First-principles data

We ran r²SCAN on Mg2AlB6 [Pbam] and found that its imaginary part of the dielectric constant due to interband transitions at 0.5 eV is 20, its imaginary part of the dielectric constant due to interband transitions at 0.75 eV is 32, its imaginary part of the dielectric constant due to interband transitions at 1 eV is 19, its imaginary part of the dielectric constant due to interband transitions at 1.25 eV is 13, its imaginary part of the dielectric constant due to interband transitions at 1.5 eV is 13 and its imaginary part of the dielectric constant due to interband transitions at 2 eV is 8.9.
We ran r²SCAN on TaPtCuZn [F-43m] and found that its imaginary part of the dielectric constant due to interband transitions at 3 eV is 13 and its imaginary part of the dielectric constant due to interband transitions at 5 eV is 12.
We ran r²SCAN on Y2Ru2CP2 [C2/m] and found that its imaginary part of the dielectric constant due to interband transitions at 0.5 eV is 23, its imaginary part of the dielectric constant due to interband transitions at 0.75 eV is 24, its imaginary part of the dielectric constant due to interband transitions at 1 eV is 25, its imaginary part of the dielectric constant due to interband transitions at 1.25 eV is 23, its imaginary part of the dielectric constant due to interband transitions at 1.5 eV is 22 and its imaginary part of the dielectric constant due to interband transitions at 2 eV is 19.
We ran r²SCAN on Ca5CuAg2 [Pbam] and found that its imaginary part of the dielectric constant due to interband transitions at 3 eV is 2.5 and its imaginary part of the dielectric constant due to interband transitions at 5 eV is 2.6.
We ran r²SCAN on SrNbIr [P4/nmm] and found that its imaginary part of the dielectric constant due to interband transitions at 0.5 eV is 23, its imaginary part of the dielectric constant due to interband transitions at 0.75 eV is 10, its imaginary part of the dielectric constant due to interband transitions at 1 eV is 9.3, its imaginary part of the dielectric constant due to interband transitions at 1.25 eV is 6.9, its imaginary part of the dielectric constant due to interband transitions at 1.5 eV is 9.2 and its imaginary part of the dielectric constant due to interband transitions at 2 eV is 13.
When BaYRh4 [F-43m] is calculated with r²SCAN, the imaginary part of the dielectric constant due to interband transitions at 3 eV is 17 and the imaginary part of the dielectric constant due to interband transitions at 5 eV is 7.5.
When Zr2Rh4Pd2B [I4/mmm] is calculated with r²SCAN, the imaginary part of the dielectric constant due to interband transitions at 3 eV is 30 and the imaginary part of the dielectric constant due to interband transitions at 5 eV is 8.2.
We ran r²SCAN on Ba2Ag4Ga3Ge [P-4m2] and found that its imaginary part of the dielectric constant due to interband transitions at 0.5 eV is 72, its imaginary part of the dielectric constant due to interband transitions at 0.75 eV is 51, its imaginary part of the dielectric constant due to interband transitions at 1 eV is 36, its imaginary part of the dielectric constant due to interband transitions at 1.25 eV is 28, its imaginary part of the dielectric constant due to interband transitions at 1.5 eV is 26 and its imaginary part of the dielectric constant due to interband transitions at 2 eV is 16.